Relaxed structures from a DFT study of Ni on Al's site in YAl3N4 (Cm)

They can include metastable forms and reference structures, such as a clean host or a free molecule. Learned potentials proposed many of the starting structures, and made any amorphous part.

A periodic cell (27 Al, 36 N and 9 Y atoms), relaxed in HSE06 with forces of up to 0.11 eV/Å left:
72
Lattice="0 -9.8123 0 9.1326 0 5.0285 -8.6343 -4.9061 5.0669" pbc="T T T"
Y 0.014 -9.812 0.011
N 0.165 -8.148 1.309
N 0.158 -4.91 1.301
N 0.168 -1.668 1.311
Al 1.84 -8.183 2.103
Al 1.842 -4.908 2.097
Al 1.839 -1.631 2.105
Al -1.306 -8.15 2.428
Al -1.309 -4.91 2.433
Al -1.305 -1.668 2.428
N -1.286 -9.815 3.34
N -1.187 -6.532 3.432
N 4.691 -4.91 3.447
N -1.184 -3.286 3.43
N 4.674 -8.185 3.489
N 4.677 -1.632 3.488
N 1.258 -11.426 3.954
N -4.702 -9.814 3.975
N 1.259 -8.195 3.952
N -4.579 -6.508 3.996
N 1.304 -4.908 3.964
N -4.577 -3.307 3.996
Al 6.314 -4.906 4.439
Al 0.301 -9.809 4.451
Al 6.319 -8.166 4.454
Al 0.41 -6.547 4.468
Al -5.505 -4.908 4.504
Al 0.411 -3.268 4.469
Al 6.322 -1.648 4.453
Al -5.444 -11.552 4.635
Al -5.446 -8.077 4.635
Y 3.168 -11.427 5.08
Y -2.656 -9.815 5.089
Y 3.164 -8.203 5.081
Y -2.658 -6.506 5.06
Y 3.223 -4.907 5.066
Y -2.657 -3.314 5.06
N -0.282 -9.813 6.271
N -2.678 -11.501 6.381
N 3.562 -9.814 6.388
N -2.679 -8.132 6.382
N 3.374 -6.556 6.398
N -2.565 -4.909 6.45
N 3.377 -3.262 6.398
N 6.089 -8.137 6.492
N 0.107 -6.557 6.528
N -5.822 -4.906 6.54
N 6.04 -4.909 6.494
N 0.107 -3.259 6.525
N 6.089 -1.677 6.49
N -5.822 -11.464 6.581
N -5.821 -8.167 6.581
Al -0.931 -11.419 7.077
Al 5.272 -9.813 7.09
Al -0.931 -8.208 7.077
Al 5.086 -6.538 7.132
Al 5.089 -3.278 7.132
Al -0.85 -4.908 7.17
Al 1.903 -6.554 7.519
Al -4.053 -4.909 7.547
Al 1.904 -3.265 7.516
Al -4.079 -11.468 7.55
Al -4.08 -8.163 7.552
Al 2.677 -9.815 7.942
N 2.013 -4.908 8.495
N 2.129 -11.481 8.564
N 2.127 -8.15 8.565
N -1.435 -11.438 8.971
N -1.434 -8.187 8.971
N -1.418 -4.905 9.036
Y 0.507 -11.441 10.037
Y 0.508 -8.189 10.037

A periodic cell (26 Al, 36 N, 1 Ni and 9 Y atoms, charge +5, net moment 2 μB), relaxed in HSE06 with forces of up to 0.32 eV/Å left:
72
Lattice="0 -9.8123 0 9.1326 0 5.0285 -8.6343 -4.9061 5.0669" pbc="T T T"
Y 0.048 -3.177 0.076
Y -0.042 -0.064 0.063
N 0.146 -4.876 1.281
N 0.207 -8.247 1.404
Al 2.231 -1.591 1.693
N 0.39 -1.546 1.739
Al 2.067 -8.084 1.986
Al 1.864 -4.895 2.033
Al -1.49 -8.106 2.34
Al -1.38 -4.935 2.373
Al -1.386 -1.736 2.504
Ni 0.415 -9.614 2.987
N -1.534 -9.808 3.185
N 4.721 -8.147 3.392
N -1.203 -6.556 3.368
N 4.749 -4.912 3.407
N -1.224 -3.355 3.508
N 4.531 -1.638 3.479
N 1.443 -8.178 3.805
N -4.677 -3.291 3.846
N -4.731 -9.826 3.866
N 1.319 -4.985 3.917
N -4.585 -6.521 3.95
N 7.211 -3.233 4.022
N 7.163 -0.045 3.99
Al 0.444 -6.671 4.304
Al -5.513 -4.905 4.375
Al -5.495 -11.54 4.517
Al 6.274 -8.204 4.501
Al -5.449 -8.107 4.491
Al 6.335 -4.92 4.459
Al 6.2 -1.658 4.535
Al 0.133 -3.815 4.663
Y 2.842 -11.42 4.975
Y -2.757 -9.789 4.995
Y 3.262 -8.209 5.047
Y -2.655 -6.51 5.021
Y 3.255 -4.933 5.017
Y -2.846 -3.308 5.02
Y -8.581 -11.479 5.056
N 0.575 -10.119 5.738
N -2.545 -11.447 6.324
N 3.536 -9.953 6.282
N 3.303 -3.2 6.262
N -2.569 -8.159 6.382
N 5.971 -8.138 6.417
N 3.322 -6.554 6.384
N -2.482 -4.892 6.407
N -5.647 -4.833 6.402
N -5.746 -11.392 6.454
N 0.053 -9.529 6.497
N -5.729 -8.2 6.459
N 0.105 -6.572 6.541
N 5.998 -4.919 6.451
N 0.126 -3.362 6.539
N 6.109 -1.74 6.475
Al 5.28 -9.873 7.042
Al 5.027 -3.27 7.023
Al 5.03 -6.529 7.094
Al -0.836 -5.001 7.219
Al -1.144 -11.981 7.294
Al -1.064 -7.835 7.312
Al -4.016 -11.414 7.498
Al -4.027 -8.194 7.535
Al 1.871 -6.576 7.499
Al -3.957 -4.894 7.538
Al 1.957 -3.301 7.536
Al 2.696 -9.84 7.89
N 2.053 -11.475 8.5
N 2.046 -8.2 8.542
N 1.936 -4.939 8.524
N -1.408 -11.518 9.044

A periodic cell (26 Al, 36 N, 1 Ni and 9 Y atoms, charge +4, net moment 1 μB), relaxed in HSE06 with forces of up to 0.22 eV/Å left:
72
Lattice="0 -9.8123 0 9.1326 0 5.0285 -8.6343 -4.9061 5.0669" pbc="T T T"
Y -0.041 -9.851 0.135
Y 0.046 -3.142 0.067
N 0.142 -4.835 1.287
N 0.198 -8.187 1.407
Al 2.214 -1.575 1.727
N 0.388 -1.549 1.766
Al 2.017 -8.073 2.011
Al 1.858 -4.876 2.045
Al -1.476 -8.064 2.323
Al -1.369 -4.904 2.395
Al -1.382 -1.72 2.497
N -1.604 -9.776 3.107
Ni 0.377 -9.566 3.321
N 4.717 -8.148 3.397
N -1.197 -6.522 3.387
N 4.75 -4.906 3.406
N -1.237 -3.32 3.534
N 4.522 -1.642 3.487
N 1.471 -8.068 3.833
N -4.721 -9.817 3.888
N 1.313 -4.918 3.932
N -4.66 -3.289 3.868
N -4.589 -6.514 3.951
N 7.228 -3.234 3.981
N 7.179 -0.042 4.01
Al 0.441 -6.612 4.375
Al -5.516 -4.899 4.391
Al 6.345 -4.91 4.448
Al -5.484 -11.533 4.529
Al 6.3 -8.174 4.455
Al -5.445 -8.105 4.503
Al 6.211 -1.65 4.514
Al 0.152 -3.722 4.68
Y 2.849 -11.414 5.014
Y -2.723 -9.8 4.997
Y -2.662 -6.515 5.02
Y 3.257 -4.93 5.013
Y -8.578 -11.436 5.052
N 0.454 -10.486 5.142
Y 3.284 -8.201 5.076
Y -2.834 -3.328 5.066
N -0.078 -10.15 6.129
N -2.559 -11.456 6.334
N 3.577 -9.947 6.3
N 3.298 -3.216 6.286
N -2.575 -8.167 6.374
N 5.981 -8.097 6.391
N 3.323 -6.533 6.395
N -2.502 -4.936 6.431
N -5.664 -4.82 6.416
N -5.761 -11.385 6.463
N -5.733 -8.182 6.468
N 0.113 -6.575 6.519
N 6.01 -4.897 6.456
N 6.119 -1.75 6.456
N 0.112 -3.376 6.569
Al 5.027 -3.262 7.035
Al 5.332 -9.853 7.054
Al 5.038 -6.508 7.09
Al -0.998 -11.75 7.218
Al -0.849 -4.974 7.237
Al -1.028 -7.89 7.25
Al -4.015 -11.421 7.502
Al -4.025 -8.185 7.532
Al 1.873 -6.57 7.51
Al -3.977 -4.896 7.548
Al 1.933 -3.312 7.544
Al 2.699 -9.84 7.884
N 2.063 -11.478 8.502
N 2.052 -8.201 8.544
N 1.923 -4.943 8.556
N -1.388 -11.479 9.013

A periodic cell (26 Al, 36 N, 1 Ni and 9 Y atoms, charge +3, net moment 2 μB), relaxed in HSE06 with forces of up to 0.14 eV/Å left:
72
Lattice="0 -9.8123 0 9.1326 0 5.0285 -8.6343 -4.9061 5.0669" pbc="T T T"
Y -0.034 -9.832 0.102
N 0.176 -8.108 1.272
N 0.145 -4.836 1.282
N 0.372 -1.636 1.594
Al 2.177 -1.603 1.68
Al 1.928 -8.081 1.97
Al 1.854 -4.878 2.035
Al -1.394 -8.074 2.314
Al -1.351 -4.894 2.39
Al -1.311 -1.701 2.466
N -1.448 -9.773 3.175
N 4.695 -8.182 3.418
N -1.183 -6.509 3.384
N 4.726 -4.93 3.401
N -1.209 -3.295 3.521
N 4.497 -1.665 3.493
Ni 0.348 -9.485 3.813
N 1.456 -7.982 3.792
N -4.702 -9.833 3.869
N -4.577 -6.524 3.949
N 1.319 -4.878 3.94
N -4.651 -3.302 3.868
N 7.172 -0.067 3.998
Al 0.434 -6.558 4.403
Al -5.512 -4.911 4.384
Al 6.323 -4.928 4.438
Al -5.478 -11.548 4.536
Al 6.294 -8.199 4.456
Al -5.432 -8.122 4.493
Al 6.215 -1.678 4.487
Al 0.162 -3.68 4.688
Y 2.789 -11.401 5.027
Y -2.709 -9.847 4.987
Y -2.647 -6.56 5.025
Y 3.261 -4.92 5.017
Y -2.817 -3.367 5.049
Y 3.242 -8.205 5.062
Y -8.611 -8.088 5.062
N 0.551 -10.25 5.549
N -2.615 -11.505 6.321
N 3.588 -9.947 6.284
N 3.307 -3.198 6.284
N -2.58 -8.215 6.358
N 6.02 -8.13 6.419
N 3.35 -6.546 6.381
N -2.534 -4.972 6.431
N -5.709 -4.834 6.41
N -5.774 -11.399 6.466
N -0.146 -9.982 6.545
N -5.716 -8.197 6.451
N 0.111 -6.603 6.494
N 6.01 -4.897 6.457
N 6.148 -1.729 6.467
N 0.087 -3.368 6.575
Al 5.31 -9.858 7.028
Al 5.04 -3.249 7.037
Al 5.064 -6.528 7.09
Al -1.017 -11.675 7.197
Al -0.944 -8.101 7.172
Al -0.873 -5.01 7.227
Al -4.047 -11.457 7.499
Al -4.022 -8.203 7.524
Al 1.884 -6.579 7.487
Al -4.012 -4.92 7.546
Al 1.926 -3.314 7.532
Al 2.703 -9.852 7.863
N 2.094 -11.489 8.486
N 2.079 -8.21 8.514
N 1.941 -4.955 8.519
N -1.446 -11.498 9.006
N -1.434 -8.177 9.002
Y 0.527 -11.382 9.998

A periodic cell (26 Al, 36 N, 1 Ni and 9 Y atoms, charge +3), relaxed in HSE06 with forces of up to 0.37 eV/Å left:
72
Lattice="0 -9.8123 0 9.1326 0 5.0285 -8.6343 -4.9061 5.0669" pbc="T T T"
Y -0.037 -9.841 0.063
N 0.179 -8.125 1.247
N 0.147 -4.855 1.273
N 0.355 -1.666 1.512
Al 2.15 -1.613 1.653
Al 1.909 -8.111 1.969
Al 1.853 -4.89 2.029
Al -1.358 -8.093 2.32
Al -1.35 -4.903 2.376
Al -1.273 -1.7 2.458
N -1.387 -9.784 3.195
N 4.69 -8.179 3.425
N -1.186 -6.512 3.38
N 4.72 -4.928 3.395
N -1.194 -3.305 3.506
N 4.497 -1.656 3.497
N 1.423 -8.005 3.79
N -4.688 -9.834 3.873
N -4.575 -6.52 3.94
N 1.325 -4.898 3.935
N -4.645 -3.3 3.866
Ni 0.326 -9.492 4.02
N 7.162 -0.061 3.981
Al 0.423 -6.562 4.392
Al -5.507 -4.91 4.382
Al 6.314 -4.927 4.435
Al -5.475 -11.547 4.543
Al 6.292 -8.201 4.465
Al -5.42 -8.122 4.492
Al 6.204 -1.668 4.499
Al 0.158 -3.711 4.678
Y 2.795 -11.39 5.023
Y -2.691 -9.832 4.987
Y 3.213 -8.22 5.049
Y -2.654 -6.544 5.014
Y 3.267 -4.918 5.018
Y -2.804 -3.346 5.034
N 0.528 -10.19 5.627
N -2.621 -11.493 6.319
N 3.601 -9.948 6.279
N 3.314 -3.19 6.276
N -2.596 -8.19 6.354
N 6.043 -8.139 6.432
N 3.358 -6.556 6.367
N -2.542 -4.951 6.417
N -5.719 -4.847 6.411
N -5.784 -11.414 6.472
N -5.72 -8.203 6.454
N 0.103 -6.6 6.506
N 6.009 -4.896 6.45
N 6.163 -1.725 6.478
N -0.147 -9.925 6.636
N 0.093 -3.345 6.556
Al 5.319 -9.862 7.022
Al 5.046 -3.242 7.032
Al 5.073 -6.538 7.083
Al -1.039 -11.684 7.205
Al -0.981 -8.065 7.194
Al -0.882 -5.003 7.215
Al -4.058 -11.459 7.498
Al -4.033 -8.195 7.526
Al 1.894 -6.579 7.482
Al -4.02 -4.915 7.541
Al 1.943 -3.308 7.53
Al 2.713 -9.854 7.859
N 2.105 -11.487 8.484
N 2.103 -8.207 8.502
N 1.954 -4.949 8.501
N -1.451 -11.497 9.007
N -1.456 -8.165 9.013
Y 0.528 -11.397 9.99
Y 0.526 -8.125 10.056

A periodic cell (26 Al, 36 N, 1 Ni and 9 Y atoms, charge -1, net moment 2 μB), relaxed in HSE06 with forces of up to 0.15 eV/Å left:
72
Lattice="0 -9.8123 0 9.1326 0 5.0285 -8.6343 -4.9061 5.0669" pbc="T T T"
Y -0.032 -9.827 0.044
Y -0.035 -3.231 0.035
N 0.186 -8.153 1.314
N 0.183 -4.882 1.349
N 0.393 -1.632 1.33
Al 1.898 -8.143 2.067
Al 1.898 -4.903 2.081
Al 2.098 -1.651 2.052
Al -1.279 -8.186 2.454
Al -1.29 -4.885 2.473
Al -0.431 -1.607 2.932
N 4.631 -1.645 3.326
N -1.106 -9.778 3.43
N 4.742 -8.183 3.418
N -1.194 -6.533 3.438
N 4.746 -4.932 3.421
N -1.068 -3.29 3.516
N -4.595 -9.817 3.943
N 1.406 -8.025 3.894
N -4.613 -3.266 3.926
N 1.283 -1.733 3.909
N 7.206 -6.556 3.983
N -4.601 -6.538 3.993
N 1.352 -4.929 3.971
N 7.169 -3.241 3.967
Al 6.22 -1.631 4.441
Al -5.486 -11.445 4.475
Al -5.491 -8.192 4.489
Al 6.328 -8.185 4.474
Al 0.439 -6.529 4.452
Al -5.503 -4.894 4.483
Al 6.333 -4.901 4.471
Al 0.5 -3.369 4.611
Ni 0.523 -9.659 4.707
Y -2.622 -9.836 4.981
Y 3.248 -8.148 5.036
Y 3.263 -4.953 5.037
Y -2.674 -3.27 4.993
Y -8.612 -11.422 5.06
Y 3.243 -11.446 5.082
Y -2.669 -6.554 5.067
N 5.62 -1.627 6.243
N -2.539 -11.464 6.359
N 3.248 -9.763 6.389
N -2.527 -8.218 6.365
N 3.37 -6.548 6.433
N -2.526 -4.888 6.363
N 3.254 -3.332 6.363
N -5.771 -11.43 6.496
N -5.72 -8.225 6.503
N 6.03 -8.184 6.503
N 0.116 -6.553 6.536
N -5.733 -4.861 6.502
N 6.037 -4.886 6.514
N 0.115 -3.289 6.581
N 0.082 -9.828 6.782
Al 5.006 -9.838 7.076
Al 4.999 -3.233 7.059
Al -0.87 -11.451 7.19
Al -0.867 -8.193 7.192
Al 5.085 -6.544 7.152
Al -0.853 -4.92 7.166
Al -4.008 -11.46 7.484
Al -3.999 -8.222 7.48
Al 1.889 -6.561 7.54
Al -4.007 -4.887 7.474
Al 1.864 -3.303 7.544
Al 1.851 -9.814 7.568
N 2.033 -11.476 8.518
N 1.983 -4.929 8.547
N 1.998 -8.179 8.566
N -1.447 -4.927 9.016

A periodic cell (26 Al, 36 N, 1 Ni and 9 Y atoms, charge +4, net moment 1 μB), relaxed in DD-RSH-CAM:
72
Lattice="0 -9.8123 0 9.1326 0 5.0285 -8.6343 -4.9061 5.0669" pbc="T T T"
Y -0.034 -9.844 0.113
Y 0.043 -3.14 0.066
N 0.143 -4.831 1.282
N 0.187 -8.192 1.399
Al 2.214 -1.579 1.71
N 0.39 -1.524 1.781
Al 2.027 -8.055 1.994
Al 1.857 -4.868 2.038
Al -1.505 -8.059 2.299
Al -1.368 -4.904 2.389
Al -1.393 -1.716 2.492
N -1.645 -9.772 3.101
Ni 0.356 -9.543 3.25
N 4.724 -8.155 3.393
N -1.194 -6.528 3.369
N 4.751 -4.912 3.41
N -1.233 -3.32 3.527
N 4.529 -1.646 3.49
N 1.5 -8.049 3.805
N -4.731 -9.818 3.887
N 1.31 -4.918 3.924
N -4.655 -3.289 3.867
N -4.582 -6.515 3.951
N 7.181 -0.05 4.005
Al 0.45 -6.617 4.335
Al 6.301 -8.182 4.45
Al -5.508 -4.899 4.385
Al 6.345 -4.919 4.448
Al -5.486 -11.537 4.524
Al -5.446 -8.102 4.499
Al 6.218 -1.663 4.506
Al 0.143 -3.74 4.678
Y -8.576 -11.436 5.045
Y 2.862 -11.405 5.031
Y -2.748 -9.811 5.004
Y -2.652 -6.529 5.017
Y 3.25 -4.923 5.009
Y 3.295 -8.202 5.072
Y -2.83 -3.332 5.064
N 0.452 -10.395 5.325
N -2.56 -11.465 6.336
N -0.088 -10.093 6.308
N 3.584 -9.942 6.309
N 3.301 -3.214 6.287
N -2.575 -8.177 6.373
N 5.965 -8.094 6.379
N 3.32 -6.53 6.389
N -2.508 -4.946 6.423
N -5.669 -4.823 6.42
N 6.119 -1.755 6.448
N -5.757 -11.377 6.455
N -5.729 -8.179 6.466
N 0.109 -6.585 6.529
N 6.007 -4.9 6.458
N 0.105 -3.382 6.564
Al 5.029 -3.263 7.033
Al 5.343 -9.853 7.058
Al 5.03 -6.505 7.087
Al -1.008 -11.761 7.226
Al -1.008 -7.943 7.234
Al -0.859 -4.995 7.231
Al -4.007 -11.425 7.504
Al -4.014 -8.188 7.536
Al 1.872 -6.571 7.504
Al -3.974 -4.902 7.544
Al 1.938 -3.313 7.542
Al 2.708 -9.837 7.89
N 2.069 -11.481 8.499
N 2.056 -8.196 8.548
N 1.938 -4.942 8.548
N -1.392 -11.492 9.017
N -1.403 -8.157 9.038
